Computed values

| Compound | Space group | System | Theory | Remark | Lattice thermal conductivity κL at 200 K [W/mK] | Lattice thermal conductivity κL at 400 K [W/mK] | Lattice thermal conductivity κL at 600 K [W/mK] |
|---|---|---|---|---|---|---|---|
| α-gallium mononitride | - | boron at an interstitial site, defects of charge +1 at 1×10²⁰ cm⁻³, no scattering by free electrons or holes, mean over crystal directions | PBEsol (partly with r²SCAN force constants) + T-matrix and Boltzmann transport | the same calculation in r2SCAN missed its lab check on dopants that give free carriers; the defect's scattering is probably a little low | 161 | 86.8 | 61.9 |
| sphalerite zinc telluride | - | antimony-for-zinc substitution, N_defect = 1e20 cm^-3, charge state +1, free-carrier scattering omitted | HSE06 (partly with r²SCAN force constants) + T-matrix and Boltzmann transport | the same calculation in r2SCAN missed its lab check on dopants that give free carriers; the defect's scattering is probably a little low; from a small supercell, whose images affect the defect strongly | 9.47 | 5.55 | 3.86 |
| zincblende gallium monoarsenide | No. 216 | tin-for-arsenic substitution, defect conc. 1E20/cm3, q = +1, 2 unpaired e⁻, excl. free-carrier scattering | r²SCAN + T-matrix and Boltzmann transport | this method missed its lab check on dopants that give free carriers; the defect's scattering is probably a little low; leaves out scattering by the defect's spin or reorientation; rough, as its electronic state depends on the k-points; sensitive to a small gap between the defect's levels | 34.1 | 19.4 | 13.6 |
| 4H-carborundum | No. 186 | yttrium-for-silicon substitution, 4H polytype, quasi-cubic Si site, q = 0, spin moment 1 μB, defect density 1e20 cm⁻³, isotropic average | HSE06 (partly with r²SCAN force constants) + T-matrix and Boltzmann transport | the same calculation in r2SCAN missed its lab check; leaves out scattering by the defect's spin or reorientation; rough, as its electronic state depends on the k-points | 205 | 115 | 84.2 |
| C | Fd-3m | Ti on C's site, charge -1, 1 unpaired electron, no free-carrier scattering, 1e20 defects/cm³ | r²SCAN + T-matrix and Boltzmann transport | this method missed its lab check on dopants that give free carriers; leaves out scattering by the defect's spin or reorientation; rough, as its electronic state depends on the k-points | 718 | 418 | 376 |
| alpha-Al2O3 | R-3c | interstitial N, charge +3, no free-carrier scattering, 1e20 defects/cm³, averaged over directions | r²SCAN + T-matrix and Boltzmann transport | this method missed its lab check on dopants that give free carriers; the defect's scattering is probably a little low | 46.9 | 21.2 | 14.6 |
| zincblende boron monophosphide | - | lanthanum-for-boron substitution, charge state +1, 1 unpaired electron, off-center La, free-carrier scattering neglected, defect concentration 1×10²⁰ cm⁻³ | PBEsol (partly with r²SCAN force constants) + T-matrix and Boltzmann transport | the same calculation in r2SCAN missed its lab check on dopants that give free carriers; leaves out scattering by the defect's spin or reorientation; rough, as its electronic state depends on the k-points; sensitive to a small gap between the defect's levels | 118 | 77.1 | 62.1 |
| wurtzite zinc monoxide | - | platinum-for-zinc substitution, neutral charge state, 2 unpaired e⁻, Pt relaxed off the lattice site, 1e20 cm⁻³, directional average | r²SCAN + T-matrix and Boltzmann transport | this method missed its lab check; leaves out scattering by the defect's spin or reorientation; rough, as an atom is too loosely held to be harmonic | 29.7 | 18.7 | 13.2 |